Crystal; Space group; Case; Functional; Result
KCa(CO3)F; P-6m2; -; r2SCAN; formation energy from the elements -2.62 eV per atom
Cu3SiO4; Cmme; -; r2SCAN; "volumetric mass density 4.68 g/cm3; decomposition energy ΔEd (compound minus competing phases) 94 meV atom⁻¹; cohesive energy (E_coh) 4.89 eV per atom"
La2SnO2; I4/mmm; -; r2SCAN; "elastic shear modulus 31.6 GPa; E-modulus 80 GPa"
ZrTaN3(100); #62; -; r2SCAN; E_vac − E_VBM 5.67 eV
C2H6Se2; #43; -; r2SCAN+D4; "volumetric mass density 2.49 g/cm3; decomposition energy ΔEd (compound minus competing phases) 94 meV atom⁻¹"
LiGe2N3; #36; -; r2SCAN; magnetic moment 0.00 μB per atom
FeCo4Ni7; #2; -; r2SCAN; "elastic shear modulus 104 GPa; E-modulus 268 GPa"
Na6TeO6; R-3; -; r2SCAN; formation energy from the elements -1.65 eV per atom
SrCo4B4; #86; -; r2SCAN; "volumetric mass density 6.45 g/cm3; decomposition energy ΔEd (compound minus competing phases) 38 meV atom⁻¹; cohesive energy (E_coh) 5.30 eV per atom; density of states at the Fermi level 0.32 per eV per atom"
Zr2NiAs(012); #11; ISPIN = 1; r2SCAN; surface energy 1.51 J/m²
Ba3Sb2P; #189; -; r2SCAN; bulk modulus B0 32 GPa
CoIn2O4; #227; -; r2SCAN+U; "elastic shear modulus 61 GPa; E-modulus 162 GPa"